* La2CdBi4 (P-4m2): r2SCAN+rVV10 bulk modulus 52 GPa
* Ti4VO8 (P1): r2SCAN+U+rVV10 mass density 4.18 g/cm3, ΔE vs. competing phases 154 meV per atom
* La2IrGa (Amm2), (001) surface plane: DFT (r2SCAN) specific surface energy 0.70 J m-2
* LiAgGa (P63/mmc): DFT (r2SCAN) mass density 6.25 g/cm3, ΔE vs. competing phases 53 meV per atom, cohesive energy 2.63 eV/atom, DOS(EF) 0.27 per eV per atom
* Ag2ZnSnTe2Se2 (C2): r2SCAN+rVV10 E_f -0.30 eV/atom
* ReC4O4Cl (P2_1/c): r2SCAN+rVV10 mass density 3.46 g/cm3, ΔE vs. competing phases 166 meV per atom, cohesive energy 6.00 eV/atom
* stibnite-type BiSbSe3: r2SCAN+rVV10 bulk modulus 30 GPa
* HfZr3BN3 (Pm-3m): DFT (r2SCAN) E_f -1.65 eV/atom